Calculated properties

According to optB88-vdW//rev-vdW-DF2, the elementary step SiHCl$_3$* → SiHCl$_2$* + Cl* on the Cl-precovered (9.0 per nm²) Si-terminated CoSi$_2$(111) surface (lateral cell area: 1.12 nm²) (remark: the same calculation in rev-vdW-DF2 missed its lab check on clean surfaces' barriers; the surface itself rearranges; the barrier may be too high, as the path starts above the reactants' lowest state; the saddle has no imaginary mode on a rigid slab; may include a further rebuilding of the surface; the saddle is mainly another motion than the bond's breaking) has an activation barrier from the adsorbed reactant of 3.80 eV.